Compound & Symmetry & Case & expt. & Functional & Remark & me* [m₀] \\
\hline
RuSbS & P21/c & uniaxially strained by +0.75% along [010] & - & DFT-PBE & doubtful & 0.65 \\
Ga3AlO6 & Cm & biaxially strained by -0.5% in the (010) plane & - & DFT-PBEsol & - & 0.27 \\
chalcopyrite CuAlS2 & - & using the CuGaS2 cell parameters & unstrained CuAlS2 (I-42d): electron mass = 0.12 m_e (single crystal, exciton reflectivity analysis) & DFT-PBE & - & 0.21 \\
InBN2 & Amm2 & - & - & rev-vdW-DF2 & - & 0.21 \\